DFT results

According to r²SCAN+rVV10//rev-vdW-DF2, the reaction RhO(hfac)* → RhO* + hfac* on Rh(100) (hfac: hexafluoroacetylacetonate) (remark: the same calculation in rev-vdW-DF2 missed its lab check; an earlier saddle may be higher) has a forward barrier E_a,fwd, referenced to the adsorbed reactant of 0.55 eV.
At the r²SCAN+rVV10//rev-vdW-DF2 level, the reaction HCOOH* → HCO* + OH* on Ir(111) precovered with 1.9 (Cp) per nm² (1.61 nm² cell) (remark: the same calculation in rev-vdW-DF2 missed its lab check on clean surfaces' barriers; the layer has a lower arrangement that the search missed) shows a forward barrier E_a,fwd, referenced to the adsorbed reactant of 0.22 eV and a reverse E_a relative to isolated adsorbed products of 0.34 eV.
At the rev-vdW-DF2 level, the elementary step CH3OH* → CH2OH* + H* on F-covered Ru(0001) with 11.8 preadsorbed F atoms per nm² (1.02 nm² cell) (remark: this method missed its lab check on clean surfaces' barriers; the barrier may be too high, as the path starts above the reactants' lowest state) shows a forward barrier E_a,fwd, referenced to the adsorbed reactant of 1.45 eV and a transition-state destabilization relative to the clean surface, both energies referenced to the gas (positive = less stable) of 0.12 eV.